{"compound": "Ti(N(CH3)2)2Cl2 adsorbed on Al-terminated γ-TiAl(110) precovered with 19.0 Ti per nm²", "system": "1.37 nm² cell", "method": "rev-vdW-DF2", "remark": "the surface itself rearranges; the layer rearranges into a lower form than its reference; an adsorbed state may be short-lived; it may split as it lands", "shortest bond from adsorbate Ti to surface Ti [Å]": 2.72, "shortest bond from adsorbate C to surface Ti [Å]": 2.43, "shortest bond from adsorbate H to surface Ti [Å]": 2.10, "shortest bond from adsorbate N to surface Ti [Å]": 2.15, "shortest bond from adsorbate Cl to surface Ti [Å]": 2.44, "Ti-N bond length within the adsorbate [Å]": 2.41}
{"compound": "w-AlN", "system": "C_N–Ga_Al, charge 0, spin 1/2, about C1 symmetry, nucleus: Ga with 1 C at 1.93 Å and 3 N at 1.95 to 1.96 Å, part of the defect, 1.93 Å from the atom with the most spin", "method": "r2SCAN on HSE06 geometries", "remark": "the isotropic part lacks core polarization; in a test radical the isotropic part was over 25% off the all-electron value", "isotropic ⁶⁹Ga hyperfine coupling a [MHz]": -102, "axial ⁶⁹Ga hyperfine coupling b (A∥ = a + 2b) [MHz]": 2.43}
{"compound": "gaseous BeCl2 in the saturated vapor over solid BeCl2", "system": "framework structure, space group I41/acd, 16 formula units per primitive cell", "method": "PBE0-D4//rev-vdW-DF2", "remark": "the same calculation in rev-vdW-DF2 missed its lab check on differences between like compounds; melting and decomposition are ignored", "mole fraction (at the temperature where the vapor pressure is 1 Torr)": 0.61}
{"compound": "gas-phase reaction between Al(C2H5)3 and atomic O yielding Al(CH3CH)(C2H5)2 and OH by abstraction", "method": "transition-state theory with Eckart tunneling on PW6B95-D3(BJ)//ωB97X-D3(BJ)", "remark": "in ωB97M-V at 300 °C it's limited by collisions, so only an upper bound; overstated, as the saddle lies below the reactants; the pair may be trapped as a complex", "log10 of the rate constant in cm³ molecule⁻¹ s⁻¹ (100 °C, high-pressure limit)": -9.2, "log10 of the rate constant in cm³ molecule⁻¹ s⁻¹ (200 °C, high-pressure limit)": -9.2, "log10 of the rate constant in cm³ molecule⁻¹ s⁻¹ (300 °C, high-pressure limit)": -9.1, "log10 of the rate constant in cm³ molecule⁻¹ s⁻¹ (400 °C, high-pressure limit)": -9.1}
{"compound": "amorphous InGaZnO_x (In/Ga/Zn molar ratio 2/3/1)", "system": "O atom (bonded to 1 In, 1 Ga and 1 Zn at 1.81 to 2.07 Å), defect-free, quenched sample 8", "method": "LAK on r2SCAN geometries", "remark": "such values missed their lab check; a learned potential made the glass", "quadrupole coupling C_Q of ¹⁷O [MHz]": 3.91}
{"compound": "Sc in place of one Rh atom 4.3 Å below the Rh(111) surface", "method": "rev-vdW-DF2", "remark": "this method missed its lab check on pure metals", "substitution energy (Sc taken from solid Sc, Rh returned to solid Rh) [eV]": -1.99}
{"compound": "amorphous In-Zn-O with In:Zn = 1:2", "system": "O atom (bonded to 2 In and 2 Zn; 3.45 Å from the defect) at an O vacancy (charge 0; the missing O was bonded to 1 In and 3 Zn; nearest metals Zn at 1.6 Å, In at 1.6 Å, Zn at 2.2 Å, Zn at 2.8 Å and In at 3.3 Å)", "method": "r2SCAN", "remark": "such values missed their lab check; a learned potential made the glass; it may ionize in a larger cell", "quadrupole coupling C_Q of ¹⁷O [MHz]": 1.59, "field-gradient asymmetry η": 0.52}
{"compound": "Si DB with 3 O back-bonds near a nitrided SiO2/Si0.75Ge0.25(110) interface (Si0.75Ge0.25 strained to Si)", "system": "6.1 Å into the amorphous SiO2 from interface 1, total charge 0, reaction: Si• + HF → Si-F + H", "method": "HSE06 + transition-state theory with a kT/h prefactor", "remark": "one path at one site in one model; the released atom ends up bonded, not free; not checked against measurements", "log10 of the zero-point-corrected reverse rate per second (at 125 °C)": -19.2, "log10 of the zero-point-corrected reverse rate per second (at 400 °C)": -5.8}
{"compound": "ligand-exchange intermediate for ScBr3(g) + SiH2Cl2(g) → ScHBr2(g) + SiHBrCl2(g)", "system": "singlet, with both the old and the new bonds", "method": "ωB97X-D3(BJ)", "Si-Br distance (bond that the reaction forms) [Å]": 2.37, "Si-Br Mayer bond order (bond that the reaction forms)": 0.81}
{"compound": "the reaction CH3C(C)C(C)CH3* → 2 CH3CC* on Ru/Si-terminated CsCl-type RuSi(110) precovered with 14.4 Si per nm²", "system": "0.97 nm² cell", "method": "harmonic transition-state theory on optB88-vdW//rev-vdW-DF2", "remark": "the same calculation in rev-vdW-DF2 missed its lab check on clean surfaces' barriers; the surface itself rearranges; the layer rearranges into a higher form than its reference, and a lower one may exist; the barrier may be too low, as DFT didn't follow the whole path", "log10 of the forward rate constant in s⁻¹ (200 °C)": -19.6, "log10 of the forward rate constant in s⁻¹ (300 °C)": -13.2, "log10 of the forward rate constant in s⁻¹ (400 °C)": -8.8}
{"compound": "4H-SiC", "space_group": "P63mc", "system": "vanadium (V, which isn't a vacancy) on Si's site next to interstitial C, 4H polytype, charge 0, spin 1/2, on the quasi-cubic site of Si, about Cs symmetry, nucleus: Si with 4 C at 1.86 to 1.90 Å, 2.96 Å from the atom with the most spin, mean of 2 alike", "method": "DD-PBE0 on HSE06 geometries", "remark": "the isotropic part lacks core polarization", "isotropic ²⁹Si hyperfine coupling a [MHz]": -30.5, "axial ²⁹Si hyperfine coupling b (A∥ = a + 2b) [MHz]": -2.10}
{"compound": "monoclinic (P21/c) HfO2 with La on 6.25% of the cation sites and P on 6.25% of the cation sites", "system": "stress-free, one quasi-random Hf28La2P2O64 cell", "method": "LDA", "mean static permittivity (at fixed strain)": 17.9, "lowest principal static permittivity (at fixed strain)": 15.3, "middle principal static permittivity (at fixed strain)": 17.4, "highest principal static permittivity (at fixed strain)": 20.9}
{"compound": "bare Pd(111) slab", "system": "F atom (bonded to 3 Pd of the surface) of the adsorbed product of the step WF6 → WF5* + F*, coverage 0.95 per nm²", "method": "RPBE ΔSCF on r2SCAN+rVV10 geometries", "remark": "not checked against measurements; the product may have lower forms", "core-level F 1s binding-energy shift (relative to F bonded to W in gaseous WF6, after adding the adsorbate-free surface's work function) [eV]": -6.06}
{"compound": "bare β-Ga2O3(010)", "system": "surface Ga atom (bonded to 3 O, and to N of the adsorbate; level with the adsorbate-free surface's top heavy atom) beside intact adsorbed SiMe3(NMe2), coverage 0.73 per nm²", "method": "HSE06 ΔSCF on r2SCAN+rVV10 geometries", "remark": "its lab check passed, but had no case like this; the surface is metastable, as it has a lower form", "core-level Ga 2p3/2 binding-energy shift (relative to the substrate's own line) [eV]": -0.19}
{"compound": "amorphous InGaZnO_x (In/Ga/Zn molar ratio 2/1/2)", "system": "Ga atom (bonded to 4 O; 3.74 Å from the defect) at an O vacancy holding one H (charge +1; as H on metal; the missing O was bonded to 2 In and 1 Zn; nearest metals In at 2.1 Å, Zn at 2.5 Å, Zn at 2.6 Å, In at 2.7 Å and Zn at 3.2 Å)", "method": "HSE06 on r2SCAN geometries", "remark": "such values missed their lab check; a learned potential made the glass", "quadrupole coupling C_Q of ⁷¹Ga [MHz]": 10.6}
{"compound": "reaction in which H2O2 oxidizes the Si-Si bond of the silicon model cluster SiH2(SiH3)-SiH3 in water", "system": "4 further explicit waters, etchant at 1 mol/L, an alternative to the lowest path found, multistep oxidation", "method": "ωB97M-V/SMD//B3LYP-D4", "remark": "this method missed its lab check; a structure keeps a stray imaginary mode", "Gibbs energy barrier at 25 °C (largest rise from the reactants or any minimum reached first) [kJ/mol]": 128.9}
{"compound": "bare Si(100) p(2x2) slab with tilted dimers", "system": "one impact of a neutral 25 eV Br atom, incident along the normal, on a line that passes 1.79 Å from Si at the top and 0.84 Å from Si 1.4 Å below the top, slab at 0 K, at the moment of the greatest force on the projectile", "method": "r2SCAN+rVV10 on r2SCAN geometries", "remark": "not checked against measurements; one trajectory, not a mean", "potential energy (relative to the slab at rest and the projectile far away) [eV]": 1.48}
{"compound": "the transition state of the gas-phase abstraction Ru(CH2CHCHCH2)(PhEt) + O → Ru(cyclo[C(CH2CH2)CHCHCHCHCH])(CH2CHCHCH2) + OH", "system": "triplet path; PhEt: ethylbenzene", "method": "ωB97X-V", "magnitude of the imaginary frequency [cm-1]": 1886, "Ru-O distance (additional bond between the two reactants) [Å]": 1.90, "Ru-O Mayer bond order (additional bond between the two reactants)": 0.85, "total Hirshfeld charge on the first reactant's atoms [e]": 0.39, "net spin population on the first reactant's atoms": 1.59}
{"compound": "hydroxyl-terminated α-Al2O3(0001) (15.3 μ-OH/nm²)", "system": "band of the antisymmetric Si-C stretch of CH3 bonded to Si (mixed with the Al-O stretch of OH bonded to two Al; rock of CH3 bonded to Si; 2 modes per cell) at the reacting site before the step O-SiMe3* + TiCl4 → O-TiCl3* + SiMe3Cl (earlier: SiMe3(NMe2) binds at O-H and loses NMe2 as HNMe2), 1.4 nm² cell", "method": "rev-vdW-DF2", "mean length of the stretching bonds [Å]": 1.893}
{"compound": "α-cristobalite SiO2(101) slab bearing 4.9 single silanols (≡Si-OH) per square nanometer of surface", "system": "band of the bend of OH bonded to Si (mixed with the Si-O stretch of OH bonded to Si; one mode per cell) at the reacting site before the step O-HfBr3* + H2S → O-HfBr2(SH)* + HBr (earlier: HfBr4 binds at O-H and loses Br as HBr), 1.6 nm² cell", "method": "PBEsol", "remark": "not checked against measurements", "infrared intensity (per cell, field normal to the surface) [km/mol]": 39}
{"compound": "rhombohedral Bi2Se3", "space_group": "R-3m", "system": "Fe_i", "method": "r2SCAN+rVV10 with HSE06 band edges", "remark": "a lower state may be missing; unreliable, as a larger cell changes the relaxation energy greatly; this method missed its lab check on levels", "relaxation energy (hole capture at charge +2) [eV]": 0.45}
{"compound": "a free-standing (-111) film of 6 cation layers cut from monoclinic (P21/c) Hf0.5Zr0.5O2", "system": "Hf and Zr in alternate planes, with 2 H2O taken up on each face, doped with 1 Sr for Hf and 1 O vacancy per 44 Å² cell, dopants in the second cation layer at the face with the higher vacuum level before doping", "method": "r2SCAN+rVV10", "remark": "not checked against measurements", "solution energy (taking up rock-salt SrO and giving off monoclinic HfO2) [eV per Sr]": 1.470}
{"compound": "clean Ge(001)-2×1", "system": "reaction In (second layer) + Ge (top layer) → In (top layer) + Ge (second layer) (direct exchange between the top two layers; the two bonded atoms swap places directly, with no adatom or vacancy to help), 2.56 nm² cell", "method": "r2SCAN+rVV10", "remark": "not checked against measurements; the reference surface relaxed to a lower form", "reaction energy [eV]": -0.48, "reaction energy (to the product, at the best site found) [eV]": -0.58}
{"compound": "amorphous InGaZnO_x (In/Ga/Zn molar ratio 2/1/3)", "system": "Ga atom (bonded to 4 O; 3.82 Å from the defect) at an O vacancy (charge 0; the missing O was bonded to 1 In and 2 Zn; nearest metals Zn at 1.2 Å, In at 1.8 Å, Zn at 2.5 Å, Zn at 3.3 Å and Zn at 3.3 Å)", "method": "LAK on r2SCAN geometries", "remark": "such values missed their lab check; a learned potential made the glass", "quadrupole coupling C_Q of ⁷¹Ga [MHz]": -12.5}